PBEsol on HSE06 geometries gives the point defect Sr_Ga in wurtzite gallium mononitride (charge +1, spin 1, about Cs symmetry, nucleus: Ga with 4 N at 1.93 to 1.95 Å, 4.64 Å from the atom with the most spin, mean of 2 alike) a ⁶⁹Ga nuclear quadrupole coupling eQV_zz/h of -4.58 MHz and an atomic spin population (Voronoi partitioning) of 0.004 electrons. PBEsol on HSE06 geometries predicts that the point defect Hg_Ga in β-gallium sesquioxide (C2/m) (charge +1, spin 1, on the Ga site with 6 O at a mean 2.00 Å, about Cs symmetry, nucleus: Ga with 6 O at 1.91 to 2.13 Å, 3.19 Å from the atom with the most spin, mean of 2 alike) has a ⁶⁹Ga nuclear quadrupole coupling eQV_zz/h of 12.9 MHz and an atomic spin population (Voronoi partitioning) of -0.003 electrons.